First-principles data

compound	case	theory	result
third transition state in the aqueous cleavage of the Si-N bond of Si(NH2)3-NHSiF3 (a cluster model of silicon nitride) by HF with H3O⁺	3 further explicit waters, etchant at 1 mol/L, its parts already together, associative path; at this point: H transfer	ωB97M-V/SMD//B3LYP-D4	Wiberg bond index of the Si–N bond to the leaving group 0.74; IAO charge on the central Si atom 1.77 e; q_IAO(leaving N) -1.21 e
third TS of H3PO4-promoted hydrolytic Si–N bond scission in aqueous Si(NHSiH3)F2-NHSiH3 (a molecular model of silicon nitride)	3 further explicit waters, etchant at 1 mol/L, associative path; at this point: H transfer	ωB97M-V/SMD//B3LYP-D4	Wiberg bond index of the Si–N bond to the leaving group 0.63; IAO charge on the central Si atom 1.93 e; q_IAO(leaving N) -1.05 e
first intermediate in the aqueous cleavage of the Si-N bond of Si(OH)3-NH2 (a cluster model of silicon nitride) by water	4 further explicit waters, in pure water, associative path; at this point: adduct	ωB97M-V/SMD//B3LYP-D4	Wiberg bond index of the Si–N bond to the leaving group 0.44; IAO charge on the central Si atom 1.86 e; q_IAO(leaving N) -0.77 e
the first transition state in the aqueous cleavage of the Si-N bond of Si(OH)2F-NHSiH3 (a cluster model of silicon nitride) by HF	3 further explicit waters, etchant at 1 mol/L, associative path; at this point: Si-F forms and 2 H transfers	ωB97M-V/SMD//B3LYP-D4	Wiberg bond index of the Si–N bond to the leaving group 0.74; IAO charge on the central Si atom 1.93 e; q_IAO(leaving N) -1.19 e; forming-bond Si–F Wiberg index 0.14
the third transition state in the aqueous cleavage of the Si-N bond of Si(NH2)2(OH)-NHSiH3 (a cluster model of silicon nitride) by water	3 further explicit waters, in pure water, associative path; at this point: H transfer	ωB97M-V/SMD//B3LYP-D4	Wiberg bond index of the Si–N bond to the leaving group 0.51; IAO charge on the central Si atom 1.77 e; q_IAO(leaving N) -1.04 e
third intermediate in the aqueous cleavage of the Si-N bond of Si(NH2)3-NHSi(OH)3 (a cluster model of silicon nitride) by F⁻	3 further explicit waters, etchant at 1 mol/L, associative path; at this point: adduct	ωB97M-V/SMD//B3LYP-D4	Wiberg bond index of the Si–N bond to the leaving group 0.55; IAO charge on the central Si atom 1.78 e; q_IAO(leaving N) -0.98 e; Wiberg bond order of the new Si–F bond 0.49
initial intermediate in the scission of the Si-N bond of Si(NH2)3-NHSiF3, a molecular model of silicon nitride, by HF(aq)	3 further explicit waters, etchant at 1 mol/L, associative path; at this point: adduct	ωB97M-V/SMD//B3LYP-D4	Wiberg bond index of the Si–N bond to the leaving group 0.68; IAO charge on the central Si atom 1.78 e; q_IAO(leaving N) -1.21 e; Wiberg bond order of the new Si–F bond 0.46
TS2 (aqueous Si–N cleavage by OH⁻, Si(NH2)3-N(CH3)2 cluster model of SiCN)	3 further explicit waters, etchant at 1 mol/L, associative path; at this point: H transfer	ωB97M-V/SMD//B3LYP-D4	Wiberg bond index of the Si–N bond to the leaving group 0.47; IAO charge on the central Si atom 1.69 e; q_IAO(leaving N) -0.59 e